DFT results

We ran r²SCAN+rVV10, against HSE06's band edges on the hydrogen interstitial in CuHgI3 (space group C2221, No. 20) and found that its donor energy level below the bottom of the conduction band is 0.74 eV and its depth of the defect's deepest level from the nearer band edge is 0.74 eV.